DFT results

According to r2SCAN+rVV10, P21/c HfO2 with 6.25% of the cations replaced by La and 3.12% by Mo (σ = 0, single SQS configuration, Hf29La2MoO64) has a monoclinic angle β of 98.9 ° and a crystal volume per cation-sublattice site of 34.93 Å3.